| compound | symmetry | method | remark | energy of formation [eV/atom] |
|---|---|---|---|---|
| Sn2Hg3Se2Te3 | Imm2, #44 | r²SCAN | - | -0.18 |
| TiNbPtSi3 | Amm2, #38 | LDA | doubtful: it includes the strain energy of another functional's geometry | -0.56 |